We ran r2SCAN meta-GGA on the (10-10) surface of CaCu5-type YCu5 in P6/mmm and found that its surface energy is 1.5 J/m2.

We ran r2SCAN+rVV10 on ZnScGaO$_4$ (210) in No. 95 and found that its surface energy is 1.6 J/m2.

We ran r2SCAN meta-GGA on InAlP$_2$ (113) in No. 115 and found that its surface energy is 1.0 J/m2.

We ran r2SCAN meta-GGA on Ta$_2$AsO$_6$F (011) in No. 74 (remark: perhaps lowered by a distortion) and found that its surface energy is 0.2 J/m2.